Computed values

We ran optB88-vdW//r2SCAN+rVV10 on the reaction MoCl5 → MoCl4* + Cl* on amorphous SiO2 with 4.1 F per nm² (1.45 nm² cell) (remark: r2SCAN+rVV10 missed its lab check on barriers; one patch of a glass that a learned potential made; the slab has a lower form) and found that its activation barrier (from the adsorbed state) is 2.69 eV and its transition-state energy (relative to the separated reactants) is 1.85 eV.